Calculated properties

PBE0-D3(BJ)//ωB97X-D3(BJ) gives gaseous Co(EtCp)(OH)⁺ (singlet, cation of: (ethylcyclopentadienyl)(hydroxo)cobalt) (remark: a ground state's spin is unsure) a singlet–quintet electronic energy gap (E_quintet − E_singlet) of 0.29 eV.